DFT results

C6H8N2O2 [P21/c, monoclinic], +2.4% equibiaxial strain in (001), other strain components zero by HSE06+D3(BJ) -> calculated band gap E_g 3.3 eV
Ru4Hf3N7 [C2/m, monoclinic] by DFT (PBEsol) (remark: doubtful: two programs disagree under PBEsol) -> formation energy per atom -0.6 eV/atom
Sn5RuU [P4/mmm, tetragonal] by DFT (PBEsol) -> formation energy per atom -0.1 eV/atom
Ta2VAlO8 [I-4, tetragonal] by hybrid DFT (HSE06) -> total magnetic moment per atom 0.2 μ_B/atom
Rb2SBr4 [I4/mmm], +3% shear strain between [100] and [001] by hybrid DFT (HSE06) -> calculated band gap E_g 3.1 eV
Al3PdIr2Zr3 [P-62m, hexagonal] by HSEsol -> calculated band gap E_g 0.0 eV
NiVGe [P-6m2, hexagonal] by DFT (LDA) (remark: doubtful: it includes the strain energy of another functional's geometry) -> energy per atom referenced to the Pnma structure 68.51 meV per atom
Co2Pt3Mo3 [Pmm2, orthorhombic] by DFT (PBEsol) -> cell volume per atom 14 Å³/atom
RuW5Ta6 [Immm, orthorhombic] by DFT (r2SCAN) -> D(E) averaged from about 0.4 eV below to about 0.4 eV above E_F 0.535 states/eV per atom, polycrystalline shear modulus in the Voigt-Reuss-Hill approximation 102.8 GPa, VRH Young's modulus 272.7 GPa, ν_VRH 0.327, longitudinal acoustic velocity (polycrystalline average) 4.771 km/s, polycrystalline transverse sound velocity 2.419 km/s
SnGeSeTe [R3m, rhombohedral], +2% equibiaxial strain in (10-10), other strain components zero by DFT (PBEsol) (remark: doubtful: the gap is so narrow that the bands may be inverted) -> m_e* 0.18 m_0
delafossite AgLuO2 [R-3m, rhombohedral] by DFT (PBEsol) -> calculated E_g (direct) 2.974 eV
NiLiI4 [P2/m, monoclinic] by HSEsol -> calculated band gap E_g 0.0 eV
CsAlTe2 [C2/c] by DFT (PBEsol) -> polycrystalline transverse sound velocity 1.169 km/s, Debye temperature Θ_D from the average sound velocity 114.1 K
Ta2NaKO6 [Amm2, orthorhombic] by DFT (PBEsol) -> distance from K to its farthest first-shell neighbor 2.836 Å
Heusler Co2FeGe [Fm-3m, cubic], -1% isotropic strain within the (110) plane by SOGGA -> calculated band gap E_g 0.0 eV
InBP2 [P3m1, trigonal] by DFT (PBEsol) -> formation energy per atom 0.1 eV/atom
Zn5CdSe4Te2 [P31m, trigonal] by SevenNet-l3i5 (machine-learned potential) (remark: without LO-TO splitting) -> highest-frequency Γ mode without LO–TO splitting 199 cm^-1
MgPtNiIn [F-43m] by r2SCAN-L -> calculated band gap E_g 0.0 eV
NiCo3Zr4Si4 [I-42m, tetragonal] by PBEsol+DMFT -> largest screened d-shell local moment in the paramagnetic phase 0.363 μB, largest instantaneous d-shell moment m_inst 1.419 μB, ratio of the quasiparticle effective mass to the band mass 1.250
AlLuC [Cmcm, orthorhombic], constrained to the YAlC lattice by hybrid DFT (HSE06) -> calculated band gap E_g 0.0 eV
Ga2AuRh2MnTi2 [P-4m2, tetragonal] by PET-OMat-S (machine-learned potential) -> B_0 171 GPa
face-centered cubic aluminum, under +3.38% shear between [001] and [110] by hybrid DFT (HSE06) -> D(E) averaged from about 0.2 eV below to about 0.2 eV above E_F 0.339 states/eV per atom, Fermi-surface average of v_F 16.16 10⁵ m/s
MnV4 [R-3m, rhombohedral] by DFT (r2SCAN) -> calculated band gap E_g 0.0 eV
C2H5N7O4 [P21/c, monoclinic] by CHGNet 0.3.0+D3(BJ) (machine-learned potential) (remark: doubtful: it relaxed to a cell whose proportions differ from the given one's by over 8%; without LO-TO splitting) -> highest-frequency Γ mode without LO–TO splitting 3232 cm^-1